{"compound": "4H-silicon carbide", "space_group": "No. 186", "system": "defect pair of a Sc dopant on a Si site and a Be dopant on a Si site, 4H polytype, charge 0, spin 1/2, on the quasi-cubic site of Si and the quasi-cubic site of Si, about C1 symmetry, nucleus: C with 1 C at 1.50 Å, 1 Be at 1.89 Å, 2 Si at 1.95 Å and 1 Sc at 2.40 Å, 1.5 Å from the atom with the most spin", "method": "r²SCAN on HSE06 geometries", "spin-up minus spin-down electron count in the atom's Voronoi cell [electrons]": 0.227}
{"compound": "hafnia", "space_group": "No. 29", "system": "defect pair of a Ta dopant on a Hf site and a N dopant on an O site, charge-state-specific ground-state geometry", "method": "HSE06", "remark": "the supercell may bias an open shell's anisotropy; not checked against measurements", "strain derivative of the defect formation energy, dE_f/dε, for biaxial tension in the (001) plane, q = -1, EF at the VBM [meV/%]": -8, "∂E_form/∂ε for [100] uniaxial loading with free lateral relaxation, tensile strain positive, charge -1, Fermi energy at the VBM [meV/%]": 28}
{"compound": "reactant-side complex (gas-phase ligand exchange, CuI + AlH(CH3)2 → CuH + Al(CH3)2I)", "system": "in the singlet electronic state", "method": "PW6B95-D3(BJ)//ωB97X-D3(BJ)", "remark": "not checked against measurements", "relative enthalpy ΔH at 298 K (isolated reactants taken as zero) [kJ/mol]": -131.1}
{"compound": "the first transition state in the aqueous cleavage of the Si-H bond of SiH-H on an edge of a ten-atom cage cut from silicon and capped with H, as on a (100) face (a cluster model of silicon) by OH⁻ with N(CH3)4⁺", "system": "3 further explicit waters, etchant at 1 mol/L, its parts already together, associative path; at this point: Si-O forms", "method": "ωB97M-V/SMD//B3LYP-D4", "Wiberg bond order between the central Si and the leaving H": 0.84, "intrinsic atomic orbital (IAO) charge on the Si center [e]": 0.32, "IAO-derived partial atomic charge on the H being displaced [e]": -0.21, "WBI(Si–O, forming)": 0.15}
{"compound": "interstitial O beneath the TiN(100) surface", "system": "least strongly bound atom of the O adlayer (9.8 nm⁻², 7 per cell), lowest-energy site at a depth of 2.15 to 4.3 Å, other adatoms remaining on the surface", "method": "rev-vdW-DF2", "remark": "metastable, as a structure with a displaced host atom lies over 1 eV lower", "vertical position of O above the clean surface's outermost atoms [angstrom]": -3.61, "closest oxygen–nitrogen contact distance [angstrom]": 1.39, "closest oxygen–titanium contact distance [angstrom]": 1.98, "minimum separation between this O and the remaining O adatoms [angstrom]": 6.06, "O Bader charge [e]": -0.89}
{"compound": "Be", "space_group": "P63/mmc", "system": "in tension along [2-1-10], other stresses relaxed", "method": "r2SCAN", "remark": "not checked against measurements", "ε_eng at peak tensile stress [%]": 13.8}
{"compound": "borosilicate glass with four B to 15 Si (modelled as Si30B8O72)", "system": "reaction Si-O + NH3 → Si-NH2 + H-O of one molecule with one Si-O bond, at one 1.62 Å bond picked for a low transition state, with the attacked Si bonded to 4 O, and the leaving O to 1 B and 1 Si at an angle of 126° to the bond", "method": "PBE0-D3(BJ) on r²SCAN+rVV10 geometries", "remark": "the glass is a bond-switching model", "calculated HOMO–LUMO gap at Γ of the initial molecule-free cell [eV]": 8.25, "calculated HOMO–LUMO gap of the reactant-complex cell at Γ [eV]": 6.33, "calculated cell bandgap at the Γ point after the reaction [eV]": 7.39}
{"compound": "wurtzite AlN", "space_group": "P63mc", "system": "Hf on Al's site next to Hf on Al's site, charge +1, spin 1/2, about Cs symmetry, nucleus: N with 2 Al at 1.85 to 1.87 Å and 2 Hf at 2.05 Å, 2.05 Å from the atom with the most spin", "method": "DD-PBE0 on HSE06 geometries", "¹⁴N isotropic hyperfine coupling constant [MHz]": 0.84, "nitrogen-14 anisotropic hyperfine parameter (A∥ − a)/2 [MHz]": 2.55, "CQ(¹⁴N) [MHz]": 0.92, "spin-up minus spin-down electron count in the atom's Voronoi cell [electrons]": 0.069}
{"compound": "step H2O2* → OOH* + H* on hfac-precovered Rh(111) (1.3 hfac/nm²)", "system": "1.57 nm² cell, hfac: hexafluoroacetylacetonate", "method": "RPBE//rev-vdW-DF2", "remark": "any barrier to entering the layer is left out; only an estimate, as no saddle converged; a reactant or product has no intact minimum", "ETS relative to the gas-phase reactant [eV]": 0.76}
{"compound": "Si2H6* → 2 SiH3* step on the Si-terminated NiSi2(111) surface at a precoverage of 5.2 CH2CHCH2 per nm²", "system": "supercell area of 1.15 nm²", "method": "harmonic transition-state theory on RPBE//rev-vdW-DF2", "remark": "the layer has a lower arrangement that the search missed; the surface itself rearranges; counts from the reactant's rearranged layer; the search may have missed a lower arrangement of the layer; no saddle, and the path may rise further", "log10 of the unblocked reaction probability per gas-surface encounter at 300 °C (no blocking by the layer)": -28.6}
{"compound": "nitrogen on the oxygen site with added hydrogen near the interface of a-HfO2 on a-In2O3", "system": "distance from interface 1 into the amorphous In2O3: 0.6 Å", "method": "HSE06", "remark": "one site in one model; the passivant doesn't stay bonded at the defect; its depth differs with its charge", "integrated spin density in charge state +6 [Bohr magnetons]": 0.00}
{"compound": "a-InGaZnO (In:Ga:Zn = 2:3:1)", "system": "In atom (bonded to 6 O; 2.76 Å from the defect) at interstitial H (charge +1; as a hydroxyl; nearest metals Ga at 2.5 Å, In at 2.6 Å, In at 2.8 Å, In at 2.8 Å and In at 3.1 Å)", "method": "LAK on r²SCAN geometries", "remark": "such values missed their lab check, which had only other elements; a learned potential made the glass", "nuclear quadrupole interaction constant C_Q(¹¹⁵In) [MHz]": 156}
{"compound": "amorphous In-Zn oxide (In:Zn = 1:5)", "system": "O atom (bonded to 1 In and 3 Zn; 3.91 Å from the defect) at interstitial H (charge +1; as a hydroxyl; nearest metals Zn at 2.3 Å, Zn at 2.4 Å, Zn at 2.6 Å, Zn at 2.7 Å and Zn at 2.8 Å)", "method": "HSE06 on r²SCAN geometries", "remark": "such values missed their lab check; a learned potential made the glass; includes a lasting rearrangement of the glass", "C_Q (e²qQ/h) of ¹⁷O [MHz]": -3.17}
{"compound": "amorphous ternary oxide containing gallium and zinc in a mole ratio of 1 to 2", "system": "O atom (bonded to 2 Ga and 1 Zn; 2.88 Å from the defect) at an O vacancy (charge +2; the missing O was bonded to 2 Ga and 2 Zn; nearest metals Zn at 2.1 Å, Ga at 2.5 Å, Ga at 2.6 Å, Ga at 2.6 Å and Zn at 2.7 Å)", "method": "r2SCAN", "remark": "not checked against measurements; a learned potential made the glass; without the cell's charged background, about 0.2 eV higher per unit of positive charge; with the core hole its sign may differ", "initial-state ΔBE(O 1s) vs. the O mean in the defect-free film [eV]": -0.25, "initial-state ΔBE(O 1s) vs. the same atom without the defect [eV]": -0.23}
{"compound": "Cu", "space_group": "Fm-3m", "system": "Co-H pair (Co on Cu's site and interstitial H), 108-site supercell, 3.99 Å apart, sharing 1 host neighbour, H beside 6 Cu", "method": "r2SCAN", "nearest H–Cu separation [angstrom]": 1.82}
{"compound": "niobium trialuminide", "space_group": "No. 139", "system": "Cl interstitial, other low-energy Cl position, 3 Al + 2 Nb coordination, distance to nearest ideal Al site 1.35 Å", "method": "r2SCAN", "nearest Cl–Al separation [angstrom]": 2.05, "nearest Cl–Nb separation [angstrom]": 2.33}
{"compound": "La2O3 glass", "system": "reaction La-O + NH3 → La-NH2 + H-O of one molecule with one La-O bond, one typical site with d(La–O) = 2.34 Å, CN(attacked La) = 7 O, CN(leaving O) = 4 La, ∠La–O–La = 96°, 102° and 102° to this bond", "method": "r²SCAN+rVV10", "remark": "barely checked against measurements; a learned potential made the glass; other bonds change too; probably about 0.2 eV too low, to judge by coupled cluster on molecules; the search is unsure in glasses with a metal; includes the molecule's move from another atom, where it may react more easily; the attacked bond doesn't fully break; a higher saddle may lie on the way", "activation energy relative to the molecule's lowest-energy state next to the bond [eV]": 1.44}
{"compound": "zinc blende AlN with Li on 12.5% of the cation sites and Si on 25% of the cation sites", "system": "stress-free, one quasi-random Al30Si12Li6N48 cell", "method": "r²SCAN+rVV10", "average effective coordination number of Al": 3.8, "mean Al bond length [angstrom]": 1.875, "average effective coordination number of Li": 3.7, "mean Li bond length [angstrom]": 1.983, "average effective coordination number of Si": 3.9, "mean Si bond length [angstrom]": 1.763}
{"compound": "Zr at the Ir(111)/β-Si3N4(0001) coincidence interface", "system": "interfacial solute density of one atom per 1.60 nm², 25:3 surface cells in coincidence at 30°, Si3N4 side strained by 3.2% and 3.2%", "method": "PBEsol", "remark": "not checked against measurements; an idealized interface, with no sites tried inside the Si3N4", "solute segregation energy to the lowest-energy site from a substitutional site in bulk Ir (negative if bound) [eV]": -1.97}
{"compound": "adsorbate-free α-quartz SiO2(0001) closed by ≡Si-O-Si≡ bridges", "system": "band of the N-C stretch of CH2 bonded to C and N (mixed with the Si-N stretch of N bonded to two C and two Si; the 2nd highest in wavenumber of 3 such; one mode per cell) at the reacting site after the step Hf(NEtMe)4 → Hf(NEtMe)3* + NEtMe*, 1.4 nm² surface cell", "method": "r²SCAN+rVV10", "remark": "not checked against measurements; the product may have lower forms; less sure, as it couples to atoms that were held", "absolute IR intensity A per cell (E-field perpendicular to the surface) [km/mol]": 57}
{"compound": "monoclinic zirconium dioxide", "system": "Ba dopant on a Zr site", "method": "r²SCAN with HSE06 band edges", "remark": "the host's gap may be too narrow; the carriers probably lie mostly on the host's atoms", "(2+/+) CTL above the VBM [eV]": 0.96, "(2+/+) CTL below the CBM [eV]": 4.24}
{"compound": "silicon carbodiimide nitride", "space_group": "No. 41", "system": "Er dopant on a C site", "method": "HSE06", "remark": "the carriers may be the host's own; not checked against measurements", "zero-phonon line energy E_ZPL for capture of an electron by the defect with charge 0 [eV]": 3.24, "Franck-Condon shift dFC for capture of an electron by a center of charge 0 [eV]": 1.43, "peak photon energy emitted if electron capture by the 0 charge state is radiative [eV]": 1.81, "emission FWHM at 300 K for electron capture in charge state 0 [eV]": 0.76}
{"compound": "a-InGaZnO (In:Ga:Zn = 1:1:2)", "system": "O atom (bonded to 1 Ga and 2 Zn; 2.43 Å from the defect) at interstitial H (charge +1; as a hydroxyl; nearest metals In at 2.7 Å, In at 2.8 Å, Zn at 2.9 Å, Zn at 2.9 Å and Ga at 3.1 Å)", "method": "LAK on r²SCAN geometries", "remark": "such values missed their lab check; a learned potential made the glass", "C_Q (e²qQ/h) of ¹⁷O [MHz]": -4.28}
{"compound": "a-InGaZnO (In:Ga:Zn = 5:1:3)", "system": "O atom (neighbours In at 2.09 Å (which has 5 O), In at 2.09 Å (4 O), In at 2.20 Å (6 O), Zn at 2.21 Å (5 O); 2.74 Å from the defect) at an O vacancy with one H 2.3 Å away (charge 0; as H on metal; the missing O was bonded to 3 In and 1 Zn; the metals nearest to the vacant site are In at 1.9 Å, In at 2.0 Å, In at 2.7 Å, Zn at 2.7 Å and In at 3.4 Å)", "method": "HSE06 on r²SCAN geometries", "remark": "a learned potential made the glass; the structure isn't a minimum in HSE06; this form is never the stable one in HSE06", "local s spin magnetization inside the PAW sphere [electrons]": 0.004, "p-orbital spin population in the atom's PAW sphere [electrons]": 0.048}